Calculated properties

(101)-oriented alpha-cristobalite SiO2 with 4.9 Q3 Si-OH surface sites per nm², band of the bend of CH bonded to two C and Ru (the 2nd highest in wavenumber of 5 such; one mode per cell) at the reacting site before the step O-Ru(C5H5)* + H2O → O-Ru(OH)* + CpH (earlier: RuCp2 binds at O-H and loses Cp as CpH), lateral cell size 1.6 nm²
functional: r²SCAN+rVV10
remark: such values missed their lab check in r2SCAN+rVV10
harmonic wavenumber: 1257 cm-1
harmonic wavenumber with D in place of H: 986 cm-1